Crystal  Symmetry  System  measured  Theory  Remark  Formation energy per atom [eV per atom]
L12 LaSn3  -  -  formation enthalpy -60.25 kcal/mol (AuCu3 type, 298 K, DTA)  PBEsol  -  -0.6
ScAlO3  Cm  -  -  PBEsol  doubtful: it includes the strain energy of another functional's geometry  -3.2
MgSn2O3  -  sheet  -  r2SCAN  -  -1.7
Mg2HgS2Se  P3m1  -  -  LDA  -  -1.0
HfFeCoNi  Pmm2  -  -  r2SCAN  doubtful: it includes the strain energy of another functional's geometry  -0.2
InGaNSb  R3m  -  -  revPBE+D3  doubtful: it includes the strain energy of another functional's geometry  0.1
NiFe  R-3m  -  -  MACE-MPA-0 (machine-learned potential)  -  0.0
Ga4PAs2Sb  Cm  -  -  PBE  doubtful: it includes the strain energy of another functional's geometry  -0.3
Au2AgInSn4  P2/m  -  -  PBEsol  -  -0.1
Zr2TiN3  P2/m  -  -  PBEsol  -  -1.9
Al2SeTe2  R-3m  -  -  PBE+D3(BJ)  -  -0.4
CaYSbS  P4/mmm  -  -  PBEsol  -  -1.6
C3Si5  Pm  -  -  PET-OMAD-S (machine-learned potential)  -  0.1
CdPbSi2O7  C2  -  -  PBEsol  -  -2.0
VMnP  P4/nmm  -  -  AM05  doubtful: it includes the strain energy of another functional's geometry  -0.8
Pb8SSe4Te3  P3m1  -  -  PET-OMat-S (machine-learned potential)  -  -0.4
VO2  Pnma  -  VO2 (distorted TiO2 type, P21/c): formation enthalpy -718 kJ/mol  PBE  -  -2.4
Ti2VC3  Immm  -  -  PBEsol  -  -0.8
ScIn2AlO6  R3  -  -  PBE  -  -2.4
YPdIn  F-43m  -  -  PBE  -  -0.7
Cd2AsI  P3m1  -  -  LDA  -  -0.3
CdSnO2  P4mm  -  -  LDA  -  -1.1
PtP2  P-3m1  -  -  r2SCAN+rVV10  doubtful: it includes the strain energy of another functional's geometry  -0.2
Pb2ZrHfO6  P4mm  -  -  PBE  -  -2.5
TaSiCSn  P3m1  -  -  rVV10  -  0.6
HfNb3O8  Cmmm  -  -  PBE  -  -2.7
ZnPbS2  P4mm  -  -  rev-vdW-DF2  -  -0.5
HfZr2O6  I4/mmm  -  -  MACE-MPA-0+D3(BJ) (machine-learned potential)  -  -3.6
ordered InSe0.625S0.375  Pm  -  -  r2SCAN+rVV10  doubtful: it includes the strain energy of another functional's geometry  -0.7
In2Ga3Al3N8  Pm  -  -  PBEsol+D3(BJ)  doubtful: it includes the strain energy of another functional's geometry  -0.7
Nb2O5  I4/mmm  -  Nb2O5 (phase not stated): formation enthalpy -462.96 kcal/mol (298 K)  PBE+D2  doubtful: it includes the strain energy of another functional's geometry  -2.5
Te2Ta2O9  Fdd2  -  -  PBE  doubtful: it includes the strain energy of another functional's geometry  -1.9